| crystal | symmetry | case | theory | remark | result |
|---|---|---|---|---|---|
| Au<sub>2</sub>LiMg | Cmmm | - | HSE03 | - | volume 16 Å³ per atom |
| C<sub>6</sub>HfTa<sub>2</sub>W<sub>3</sub> | P4/mmm | - | DFT (r2SCAN) | - | density of states within about 0.4 eV of the Fermi level 0.375 states/eV per atom |
| CoCuP<sub>4</sub>W<sub>2</sub> | P-3m1 | - | hybrid DFT (HSE06) | - | density of states within about 0.2 eV of the Fermi level 0.373 states/eV per atom |
| GeHgMg<sub>2</sub> | Fm-3m | - | SCAN | - | calculated band gap 0.0 eV |
| BaGe<sub>2</sub>PdSi | I4mm | - | DFT (r2SCAN) | - | lattice constant a 4.546 Å; lattice constant c 10.20 Å; density 6.570 g/cm³; mean distance to the nearest neighbour 2.708 Å; shortest distance from Ge to its first shell of neighbours 2.560 Å; longest distance from Ge to its first shell of neighbours 2.673 Å |
| InO<sub>6</sub>SnSrY | R3 | - | DFT (PBEsol) | - | elastic constant C33 178.7 GPa; elastic constant C44 51.74 GPa; Poisson's ratio (Hill average) 0.324; longitudinal speed of sound in a polycrystal 5.932 km/s; transverse speed of sound in a polycrystal 3.030 km/s; elastic Debye temperature 419.0 K |
| CuTa<sub>2</sub> | I4/mcm | - | DFT (PBEsol) | - | calculated band gap 0.0 eV |
| Hf<sub>3</sub>Te<sub>2</sub> | I4/mmm | +1.5% uniaxial deformation along [100] | rev-vdW-DF2 | - | density of states within about 0.2 eV of the Fermi level 0.547 states/eV per atom; energy relative to the unstrained cell 1.597 meV/atom; uniaxial stress, positive in tension 1.433 GPa |
| W | Pm-3n | -1.5% equibiaxial strain in (001) | hybrid DFT (HSE06) | - | lowest optical phonon at the zone centre (negative if imaginary) 100.2 cm⁻¹ |
| NNb<sub>2</sub>Ru | P-6m2 | - | hybrid DFT (HSE06) | - | formation energy -0.5 eV per atom |
| AtBa<sub>2</sub>O<sub>6</sub>Rb | R-3 | - | hybrid DFT (HSE06) | - | calculated smallest direct gap 3.604 eV; hole mass (harmonic mean over directions) 1.918 m_e |
| Al<sub>2</sub>Cu<sub>3</sub>GaS<sub>6</sub> | C2/m | - | DFT (PBEsol) | - | shear modulus (Hill average) 23.41 GPa; Young's modulus (Hill average) 64.04 GPa; highest zone-centre vibration of the computed cell 465.3 cm⁻¹; energy of mixing from CuGaS2 and CuAlS2 in the R-3m structure 1.218 meV/atom; Poisson's ratio (Hill average) 0.368; longitudinal speed of sound in a polycrystal 5.434 km/s |
| CsRbGeF4Br2 | I-4m2 | - | HSE12s | - | calculated band gap 5.6 eV |
| As<sub>2</sub>Ca<sub>2</sub>GePd<sub>4</sub>Si | Amm2 | - | hybrid DFT (HSE06) | - | formation energy -0.9 eV per atom |
| Au<sub>2</sub>LaZn<sub>3</sub> | P6/mmm | - | r²SCAN+SOC | - | density of states within about 0.2 eV of the Fermi level 0.540 states/eV per atom |
| C<sub>2</sub>SiZr | R3m | - | RPA@r²SCAN | - | formation energy 0.0 eV per atom |
| rhombohedral AlCl3 | No. 148 | P = 3 GPa | r²SCAN+D3(BJ) | - | lowest optical phonon at the zone centre (negative if imaginary) 133.6 cm⁻¹ |
| Ba<sub>6</sub>CdIn<sub>3</sub>Na<sub>2</sub> | Immm | - | BEEF-vdW | doubtful: it includes the strain energy of another functional's geometry | energy of mixing from Ba2CdIn and Ba2NaIn in the Fm-3m structure -5.343 meV/atom |
| KAg2PSe4 | I-42m | - | r²SCAN+D4 | - | volume 26 Å³ per atom |
| BaCaTiSnO6 | F-43m, cubic | - | DFT (r2SCAN) | - | formation energy -2.9 eV per atom |
| V3MoS5Se3 | P3m1 | on the lattice of W3MoS5Se3 | optB86b-vdW | - | density of states within about 0.4 eV of the Fermi level 0.392 states/eV per atom; spin polarisation near the Fermi level -15.61 %; largest spin moment on one atom 0.778 μB |
| Cd<sub>4</sub>P<sub>2</sub>RbSb | R-3m | - | DFT (PBEsol) | - | shear modulus (Hill average) 19.25 GPa; Young's modulus (Hill average) 49.62 GPa; elastic constant C11 79.61 GPa; elastic constant C12 33.18 GPa; elastic constant C13 21.34 GPa; elastic constant C33 52.73 GPa |
| MoNi<sub>2</sub>Ru | I4/mmm | - | rev-vdW-DF2 | - | formation energy 0.0 eV per atom |
| Hf<sub>2</sub>N | Pnnm | - | DFT (PBEsol) | - | electron-phonon coupling constant λ 0.388; electrons' mean free path at 300 K 5.896 nm |